Calculations on Sn-O bond breaking by HCl(aq) in SnO2 modeled as a SnF3-OSn(OH)3 cluster (3 additional explicit water molecules, 1 M preassociated etchant, incoming ligand binds to the metal first) with PBE0-D3(BJ)/SMD//B3LYP-D4 (remark: this method missed its lab check; includes the metal's uptake of water; the metal may hold too few waters; forms with a further bridge, which can be much lower, were left out) yield a free energy of the pre-reaction complex with respect to the isolated reactants at 25 °C of -127.4 kJ mol⁻¹, a Gibbs free energy of the first transition state (Sn-Cl bond formation) relative to the separated reactants at 25 °C of -89.2 kJ mol⁻¹, a ΔG(separated reactants → intermediate) at 25 °C, with the bond still intact and a new ligand other than water on the metal of -179.8 kJ mol⁻¹, a Gibbs energy at 25 °C of the second transition state, where the tin–oxygen bond breaks, referenced to infinitely separated reactants of -116.2 kJ mol⁻¹ and a free energy of the product complex with respect to the isolated reactants at 25 °C of -149.5 kJ mol⁻¹.
Calculations on H3PO4-assisted hydrolysis of the Si–O bond in the SiO2 cluster model SiF3-OSi(OSiH3)3 in aqueous solution (3 extra explicit H2O, [etchant] = 1 M, associative pathway) with LC-ωPBE-D3(BJ)/SMD//B3LYP-D4 (remark: this method missed its lab check) yield a free energy of the pre-reaction complex with respect to the isolated reactants at 25 °C of 18.7 kJ mol⁻¹, a Gibbs free energy of the first intermediate (adduct) relative to the separated reactants at 25 °C of 1.6 kJ mol⁻¹, a ΔG‡(TS2, H transfer) measured from the separated reactants at 25 °C of 9.8 kJ mol⁻¹, a G_rel of intermediate 2 (adduct, 25 °C, reference: reactants at infinite separation) of -3.8 kJ mol⁻¹, a Gibbs free energy change at 25 °C on going from the separated reactants to transition state 4 (breaking of the Si-O bond) of 30.0 kJ mol⁻¹ and a free energy of the product complex with respect to the isolated reactants at 25 °C of 30.2 kJ mol⁻¹.
Calculations on OH⁻-mediated Si–O bond scission in the SiO2 model cluster Si(OSiH3)F2-OSiH3 in water (6 extra explicit H2O, [etchant] = 1 M, associative pathway) with ωB97M-V/SMD//B3LYP-D4 (remark: this method missed its lab check) yield a free energy of the pre-reaction complex with respect to the isolated reactants at 25 °C of 30.0 kJ mol⁻¹, a G(TS1) − G(separated reactants) for Si–O bond formation with H transfer at 25 °C of 37.9 kJ mol⁻¹, a Gibbs free energy of the first intermediate (adduct) relative to the separated reactants at 25 °C of -55.7 kJ mol⁻¹, a ΔG of TS2 vs. separated reactants (Si–O formation, 25 °C) of -15.6 kJ mol⁻¹, a G_rel of intermediate 2 (adduct, 25 °C, reference: reactants at infinite separation) of -21.7 kJ mol⁻¹ and a G_rel of the 3rd TS (2 H transfers, T = 25 °C, separated reactants as reference) of 12.6 kJ mol⁻¹.
With DLPNO-CCSD(T)/CBS//B3LYP-D4 plus ωB97M-V/SMD solvation, we obtain for Si–H bond cleavage in the silicon cluster model Si(SiH3)3-H by HF2⁻ in aqueous solution (no extra explicit H2O, [etchant] = 1 M, associative mechanism) (remark: this method missed its lab check; with so few waters the separated reactants lie too high, so the etchant seems too reactive) a free energy of the pre-reaction complex with respect to the isolated reactants at 25 °C of 28.3 kJ mol⁻¹, a Gibbs free energy of the first transition state (Si-F bond formation) relative to the separated reactants at 25 °C of 77.6 kJ mol⁻¹, a free energy ΔG of the reaction intermediate referenced to infinitely separated reactants (adduct, 25 °C) of 60.5 kJ mol⁻¹, a ΔG‡ of TS2 (Si–H scission with H transfer, 25 °C) measured from the separated reactants of 87.7 kJ mol⁻¹ and a free energy of the product complex with respect to the isolated reactants at 25 °C of -37.9 kJ mol⁻¹.
With ωB97M-V/C-PCM//B3LYP-D4, we obtain for Al–N bond oxidation in Al(OH)2(H2O)-NH2 (AlN cluster model) by aqueous Br2 (reactants plus 3 explicit H2O, etchant conc. 1 M, multistep oxidative route) (remark: this method missed its lab check; includes the metal's uptake of water; the metal may hold too few waters) a free energy of the pre-reaction complex with respect to the isolated reactants at 25 °C of 18.7 kJ mol⁻¹, a Gibbs free energy of the first transition state (N-Br bond formation) relative to the separated reactants at 25 °C of 91.3 kJ mol⁻¹, a relative Gibbs free energy of INT1 vs. separated reactants (bond intact, no new non-water group on the metal, 25 °C) of 23.4 kJ mol⁻¹, a ΔG of INT2 relative to the separated reactants (bond intact, oxidant cleaved, no new non-water ligand on the metal, 25 °C) of 3.6 kJ mol⁻¹ and a free energy of the product complex with respect to the isolated reactants at 25 °C of -3.6 kJ mol⁻¹.
Calculations on the oxidation of SiF3-SiH3 (a cluster analogue of silicon) at its Si-Si linkage by H2O2 plus HCl in aqueous media (multi-step oxidation pathway, 3 extra explicit waters, 1 mol L⁻¹ pre-associated etchant) with LC-ωPBE-D3(BJ)/SMD//B3LYP-D4 (remark: this method missed its lab check) yield a free energy of the pre-reaction complex with respect to the isolated reactants at 25 °C of 23.8 kJ mol⁻¹, a free energy ΔG of the reaction intermediate referenced to infinitely separated reactants (adduct, 25 °C) of 50.8 kJ mol⁻¹, a ΔG_TS2 relative to the separated reactants, 2 Si-O bond formations with Si-Si and O-O scission, 25 °C of 76.2 kJ mol⁻¹ and a free energy of the product complex with respect to the isolated reactants at 25 °C of -509.1 kJ mol⁻¹.
Calculations on the aqueous cleavage of the Si-H bond of Si-H on the dimer of a nine-atom cage cut from Si(100) and capped with H (a cluster model of silicon) by acid hydrolysis with H3O⁺ (3 further explicit waters, etchant at 1 mol/L, direct path with no adduct) with PBE0-D3(BJ)/SMD//B3LYP-D4 (remark: this method missed its lab check; probably too high, as the hydronium must stay beside the bond) yield a free energy of the pre-reaction complex with respect to the isolated reactants at 25 °C of 32.5 kJ mol⁻¹, a ΔG‡ vs. separated reactants (Si–O formation, Si–H cleavage, H transfer, 25 °C) of 163.2 kJ mol⁻¹ and a free energy of the product complex with respect to the isolated reactants at 25 °C of 2.3 kJ mol⁻¹.
With ωB97M-V/C-PCM//B3LYP-D4, we obtain for the aqueous cleavage of the Ge-Si bond of GeH2(SiH3)-SiH3 (a cluster model of SiGe) by water (6 further explicit waters, in pure water, direct path with no adduct) (remark: this method missed its lab check) a free energy of the pre-reaction complex with respect to the isolated reactants at 25 °C of 30.1 kJ mol⁻¹, a Gibbs energy with respect to the infinitely separated reactants of the intermediate with the bond cleaved and a new group attached to the centre at 25 °C of 199.0 kJ mol⁻¹ and a free energy of the product complex with respect to the isolated reactants at 25 °C of 34.0 kJ mol⁻¹.
With r2SCAN-D4/SMD//B3LYP-D4, we obtain for the Si-C bond-breaking step in the aqueous etch of Si(OH)F2-CH3 (low-k organosilicate glass cluster model) by two HF (reactants plus 3 explicit H2O, preformed etchant complex conc. 1 M, associative mechanism) (remark: this method missed its lab check) a free energy of the pre-reaction complex with respect to the isolated reactants at 25 °C of 21.9 kJ mol⁻¹, a free energy ΔG of the reaction intermediate referenced to infinitely separated reactants (adduct, 25 °C) of 42.9 kJ mol⁻¹, a Gibbs free energy of TS2 (Si–C bond cleavage with 3 H transfers) relative to the separated reactants at 25 °C of 123.3 kJ mol⁻¹ and a free energy of the product complex with respect to the isolated reactants at 25 °C of -94.6 kJ mol⁻¹.
With ωB97M-V/SMD//B3LYP-D4, we obtain for the aqueous cleavage of the W-O bond of WO2(OH)-OWO2OH (a cluster model of WO3) by two HF (3 further explicit waters, etchant at 1 mol/L, its parts already together, a path on which the metal first binds the new group) (remark: this method missed its lab check; includes the metal's uptake of water; the metal may hold too few waters; forms with a further bridge, which can be much lower, were left out) a free energy of the pre-reaction complex with respect to the isolated reactants at 25 °C of -14.0 kJ mol⁻¹, a G(TS1) − G(separated reactants) for W–F bond formation with H transfer at 25 °C of -8.3 kJ mol⁻¹, a relative Gibbs energy of intermediate 1 (bond intact, new group other than H2O on the metal center, 25 °C, separated reactants = 0) of -62.9 kJ mol⁻¹, a ΔG‡(TS2, H transfer) measured from the separated reactants at 25 °C of -25.7 kJ mol⁻¹, a free energy of intermediate 2, with the bond unbroken and a new non-aqua ligand on the metal centre, relative to the isolated reactants at 25 °C of -37.8 kJ mol⁻¹ and a Gibbs energy ΔG of the W–O bond-breaking transition state TS3 at 25 °C referenced to infinitely separated reactants of -7.6 kJ mol⁻¹.
With ωB97M-V/C-PCM//B3LYP-D4, we obtain for OH⁻-mediated Ga–O bond scission in the Ga2O3 model cluster GaCl2(H2O)-OGa(OH)2(H2O) in water (with 3 extra water molecules treated explicitly, 1 mol L⁻¹ etchant, via hydrolysis) (remark: this method missed its lab check; includes the metal's uptake of water; the metal may hold too few waters; forms with a further bridge, which can be much lower, were left out) a free energy of the pre-reaction complex with respect to the isolated reactants at 25 °C of -88.3 kJ mol⁻¹, a Gibbs energy of the activated complex for gallium–oxygen bond rupture minus that of the isolated reactants at 25 °C of -64.4 kJ mol⁻¹ and a free energy of the product complex with respect to the isolated reactants at 25 °C of -76.0 kJ mol⁻¹.
With PBE0-D3(BJ)/SMD//B3LYP-D4, we obtain for the Si–C bond-breaking reaction of SiF3-C(SiH3)3 (a cluster modeling SiC or SiCO) with F⁻ in water (3 extra explicit H2O, [etchant] = 1 M, associative pathway) (remark: this method missed its lab check) a free energy of the pre-reaction complex with respect to the isolated reactants at 25 °C of 37.7 kJ mol⁻¹, a Gibbs free energy of the first intermediate (adduct) relative to the separated reactants at 25 °C of -8.1 kJ mol⁻¹, a ΔG of TS2 vs. separated reactants (Si–O formation, 25 °C) of 9.4 kJ mol⁻¹, a G_rel of intermediate 2 (adduct, 25 °C, reference: reactants at infinite separation) of 5.8 kJ mol⁻¹, a Gibbs free energy of intermediate 3 (bond cleaved, new group on the central atom) relative to the separated reactants at 25 °C of 58.0 kJ mol⁻¹ and a ΔG(TS4) vs. separated reactants (3 H transfers, 25 °C) of 58.6 kJ mol⁻¹.
Calculations on the breaking of the silicon–silicon bond in Si(OH)3-Si(SiH3)(GeH3)2 (a molecular model of SiGe) by the F⁻ ion in water (3 extra explicit H2O, [etchant] = 1 M, associative pathway) with r2SCAN-D4/SMD//B3LYP-D4 (remark: this method missed its lab check) yield a free energy of the pre-reaction complex with respect to the isolated reactants at 25 °C of 5.3 kJ mol⁻¹, a Gibbs free energy of the first transition state (Si-F bond formation) relative to the separated reactants at 25 °C of 36.6 kJ mol⁻¹, a Gibbs free energy of the first intermediate (adduct) relative to the separated reactants at 25 °C of 22.5 kJ mol⁻¹, a relative Gibbs energy of TS2 (Si-Si cleavage, 25 °C, separated reactants = 0) of 26.2 kJ mol⁻¹, a Gibbs free energy of the second intermediate (bond cleaved, new group on the central atom) relative to the separated reactants at 25 °C of -15.2 kJ mol⁻¹ and a ΔG(TS3, H transfer) vs. separated reactants at 25 °C of -5.9 kJ mol⁻¹.
With ωB97M-V/SMD//B3LYP-D4, we obtain for the aqueous oxidation of the Si-B bond of SiH2(OH)-BH3⁻ (a cluster model of boron-doped silicon) by H2O2 with HF (extra explicit H2O: 3, etchant: 1 M and preassociated, oxidation: single-step) (remark: this method missed its lab check) a free energy of the pre-reaction complex with respect to the isolated reactants at 25 °C of 14.3 kJ mol⁻¹ and a free energy of the product complex with respect to the isolated reactants at 25 °C of -474.6 kJ mol⁻¹.
Calculations on the aqueous-phase hydrolysis of the Ge-O linkage by H3O⁺ in the Ge(OH)-OGeOH cluster representing GeO (3 extra explicit H2O, [etchant] = 1 M, associative pathway) with r2SCAN-D4/SMD//B3LYP-D4 (remark: this method missed its lab check) yield a free energy of the pre-reaction complex with respect to the isolated reactants at 25 °C of 16.4 kJ mol⁻¹, a Gibbs free energy of the first transition state (Ge-O bond formation) relative to the separated reactants at 25 °C of 21.8 kJ mol⁻¹, a Gibbs free energy of the first intermediate (adduct) relative to the separated reactants at 25 °C of -10.8 kJ mol⁻¹, a ΔG‡(TS2, H transfer) measured from the separated reactants at 25 °C of -4.5 kJ mol⁻¹, a G_rel of intermediate 2 (adduct, 25 °C, reference: reactants at infinite separation) of -11.8 kJ mol⁻¹ and a Gibbs free energy of the third intermediate (adduct) relative to the separated reactants at 25 °C of 13.8 kJ mol⁻¹.
Calculations on Ga-N bond breaking by HF(aq) in GaN modeled as a GaF2(H2O)-NHGa(OH)2(H2O) cluster (3 additional explicit waters, etchant concentration 1 mol/L, via initial coordination of the entering group to the metal) with PBE0-D3(BJ)/SMD//B3LYP-D4 (remark: this method missed its lab check; includes the metal's uptake of water; the metal may hold too few waters; forms with a further bridge, which can be much lower, were left out) yield a free energy of the pre-reaction complex with respect to the isolated reactants at 25 °C of -14.8 kJ mol⁻¹, a G(TS1) − G(separated reactants) for Ga–F bond formation with H transfer at 25 °C of 0.5 kJ mol⁻¹, a ΔG(separated reactants → intermediate) at 25 °C, with the bond still intact and a new ligand other than water on the metal of -24.4 kJ mol⁻¹, a ΔG(TS2, Ga–N cleavage + H transfer) vs. separated reactants at 25 °C of 47.0 kJ mol⁻¹ and a free energy of the product complex with respect to the isolated reactants at 25 °C of -39.9 kJ mol⁻¹.